r2SCAN+rVV10 gives a neutral Li-site vacancy (V_Li) in a sheet of LiZnCl3 (40 atoms/cell) (remark: doubtful) a work function of 8.1 eV.